DFT results

Zn2CuTeO6 [P21/c, no. 14] / r2SCAN / electron DOS mass mde: 13 mₑ / effective conduction band density of states (300 K): 1.1e+21 cm⁻³ / separation between the lowest conduction band and the next one of the same spin: 0.00 eV / effective hole mass: 6.5 mₑ / hole density-of-states effective mass: 8.5 mₑ / VB effective density of states at room temperature: 6.2e+20 cm⁻³
LaH2At [Pmmn, no. 59] / r2SCAN / electron DOS mass mde: 1.4 mₑ / effective conduction band density of states (300 K): 4.1e+19 cm⁻³ / splitting between the lowest and second-lowest conduction bands: 0.00 eV / effective hole mass: 0.69 mₑ / hole density-of-states effective mass: 1.1 mₑ / VB effective density of states at room temperature: 2.8e+19 cm⁻³
SrAgSbSe3 [P21/m] / r2SCAN+rVV10 / electron DOS mass mde: 0.59 mₑ / effective conduction band density of states (300 K): 1.1e+19 cm⁻³ / splitting between the lowest and second-lowest conduction bands: 0.68 eV / effective hole mass: 1.1 mₑ / hole density-of-states effective mass: 2.8 mₑ / VB effective density of states at room temperature: 1.2e+20 cm⁻³
RbBe2P3O10 [C2/c] / r2SCAN / electron DOS mass mde: 0.54 mₑ / effective conduction band density of states (300 K): 1e+19 cm⁻³ / splitting between the lowest and second-lowest conduction bands: 1.92 eV / effective hole mass: 30 mₑ / hole density-of-states effective mass: 20 mₑ / VB effective density of states at room temperature: 2.2e+21 cm⁻³
LiScC2O6 [R-3, no. 148] / r2SCAN / electron DOS mass mde: 3.4 mₑ / effective conduction band density of states (300 K): 1.6e+20 cm⁻³ / splitting between the lowest and second-lowest conduction bands: 0.42 eV / effective hole mass: 2.7 mₑ / hole density-of-states effective mass: 7.1 mₑ / VB effective density of states at room temperature: 4.7e+20 cm⁻³
RbKRhF6 (rubidium potassium rhodium fluoride) [P3m1, no. 156] / r2SCAN / electron DOS mass mde: 12 mₑ / effective conduction band density of states (300 K): 9.9e+20 cm⁻³ / separation between the lowest conduction band and the next one of the same spin: 2.18 eV / effective hole mass: 15 mₑ / hole density-of-states effective mass: 18 mₑ / VB effective density of states at room temperature: 1.9e+21 cm⁻³
C18H4F4N4S4 [P-1, no. 2] / r2SCAN+rVV10 / electron DOS mass mde: 6.0 mₑ / effective conduction band density of states (300 K): 3.7e+20 cm⁻³ / splitting between the lowest and second-lowest conduction bands: 0.08 eV / effective hole mass: 2.0 mₑ / hole density-of-states effective mass: 2.4 mₑ / VB effective density of states at room temperature: 9.2e+19 cm⁻³
Gd4O7BCl [P21/c, no. 14] / r2SCAN / electron DOS mass mde: 11 mₑ / effective conduction band density of states (300 K): 9.2e+20 cm⁻³ / separation between the lowest conduction band and the next one of the same spin: 0.00 eV / effective hole mass: 6.2 mₑ / hole density-of-states effective mass: 7.5 mₑ / VB effective density of states at room temperature: 5.1e+20 cm⁻³
FrAgO (francium silver oxide) [I4/mmm, no. 139] / r2SCAN+rVV10 / electron DOS mass mde: 0.60 mₑ / effective conduction band density of states (300 K): 1.2e+19 cm⁻³ / splitting between the lowest and second-lowest conduction bands: 0.21 eV / effective hole mass: 2.2 mₑ / hole density-of-states effective mass: 2.7 mₑ / VB effective density of states at room temperature: 1.1e+20 cm⁻³
Ag3Ru(NH3)6(CN)6·2H2O [P-1] / r2SCAN+rVV10 / electron DOS mass mde: 11 mₑ / effective conduction band density of states (300 K): 9.5e+20 cm⁻³ / separation between the lowest conduction band and the next one of the same spin: 2.19 eV / energy separation to the opposite-spin conduction band minimum: 2.23 eV / hole density-of-states effective mass: 16 mₑ / VB effective density of states at room temperature: 1.6e+21 cm⁻³
C13H13NO3S [P21] / r2SCAN+rVV10 / electron DOS mass mde: 11 mₑ / effective conduction band density of states (300 K): 9.2e+20 cm⁻³ / splitting between the lowest and second-lowest conduction bands: 0.00 eV / effective hole mass: 13 mₑ / hole density-of-states effective mass: 8.1 mₑ / VB effective density of states at room temperature: 5.8e+20 cm⁻³
PbIn2S4 (lead indium sulfide) [Pnma, no. 62] / r2SCAN / electron DOS mass mde: 1.7 mₑ / effective conduction band density of states (300 K): 5.7e+19 cm⁻³ / splitting between the lowest and second-lowest conduction bands: 0.00 eV / effective hole mass: 1.8 mₑ / hole density-of-states effective mass: 2.3 mₑ / VB effective density of states at room temperature: 8.5e+19 cm⁻³